cubic WCr3 (#225) by r²SCAN => logarithmic volume derivative of the magnetic moment 2.39, bulk modulus under hydrostatic loading 171 GPa
tetragonal RhRuTaO6 (#102) by r²SCAN shifted to the HSE06 gap => RI at 589 nm (polarization ⊥ c) 3.90, refractive index nc at 589 nm 2.88
Pd6Au2Ga (P42/mnm) by r²SCAN => mean imaginary part of the interband dielectric function from 800 to 2500 nm 37
YbReO3 (Pnma) by HSE => calculated minimum vertical gap between the valence and conduction bands 1.20 eV
tetragonal Sc2AuZn (#123) by r²SCAN => density of states at the Fermi level with spin-orbit coupling 0.54 per eV per atom
Rh2NbIn (P4/mmm) by r²SCAN => G 81.1 GPa, elastic modulus 214 GPa, transverse contraction ratio 0.32, ρ_calc 10.7 g/cm³, bulk modulus under hydrostatic loading 196 GPa, Ranganathan–Ostoja-Starzewski anisotropy index 0.25
hexagonal Hf2NiAsP (#194) by r²SCAN => Ni–P nearest-neighbor distance 2.17 Å, Hf–As nearest-neighbor distance 2.67 Å
triclinic Na2CoU2(C2O4)6·4H2O (#2) by r²SCAN+U => elastic stiffness C44 19.0 GPa, elastic stiffness C55 13.4 GPa, elastic stiffness C66 13.6 GPa, elastic stiffness C14 0.2 GPa, elastic stiffness C15 -1.8 GPa, elastic stiffness C16 -3.6 GPa